Calculated properties

HSE06-D3(BJ)//r2SCAN+rVV10 with a ωB97M-V cluster correction gives the reaction O-H* + POCl3 → O-POCl2* + HCl (first ligand exchange) on hydroxylated α-cristobalite SiO2(101) (single silanols, 4.9 OH/nm²) (1.63 nm² surface cell) (remark: not checked against measurements) a binding energy of the reactant to the surface (negative if bound) of -0.74 eV, an E(separated products) − E(separated reactants) of -1.06 eV, a net energy change for adsorption plus surface reaction, starting from separated reactants and excluding product desorption of -1.42 eV and an energy cost of releasing the product molecule from the surface into the gas phase of 0.35 eV.